{"compound": "aqueous [Zr(HPO4)(OH)(H2O)4]⁺", "system": "pentagonal bipyramidal, singlet, ligand bound by 2 phosphoryl O, protonated at phosphoryl O; ligand, in any protonation state: phosphate", "method": "B3LYP-D4/C-PCM with no outer waters", "Zr–phosphoryl O bond length [Å]": 2.153, "zirconium–hydroxide bond length [Å]": 1.919, "minimum Zr–O(H2O) bond distance [Å]": 2.252, "maximum Zr–O distance to coordinated water [Å]": 2.301}